DFT (r2SCAN) run on trigonal InSiO3 (P-31m, no. 162) finished: electron effective mass = 0.35 electron masses